Calculated properties

r2SCAN molecular dynamics gives one impact of a neutral 25 eV Xe atom on restructured form of amorphous SiO2 with F (normal incidence, aim point 0.1 Å from the highest-lying Si, line–atom distances 0.89 Å (F, 0.8 Å above top) and 0.10 Å (Si, 0.4 Å below top), 0 K slab, depth = distance below the highest host atom, negative when above) (remark: one trajectory, not a mean; a learned potential made the glass) a depth coordinate of the projectile at time 101.4 fs of -0.54 Å, a depth coordinate of the projectile at time 184 fs of -0.10 Å, a depth coordinate of the projectile at time 267.2 fs of -0.15 Å, a depth coordinate of the projectile at time 392.2 fs of -1.12 Å and a depth coordinate of the projectile at time 472.9 fs of -1.81 Å.